Simulation summary

| formula | space group | case | functional | mean distance to the nearest neighbour [Å] | distance between the film's outermost nuclei [Å] | shortest distance between two atoms [Å] |
|---|---|---|---|---|---|---|
| Sc<sub>2</sub>HfPd<sub>3</sub>Ge<sub>3</sub>(110) surface | No. 38 | 3.7 Å film | r2SCAN | 2.542 | 3.129 | 2.424 |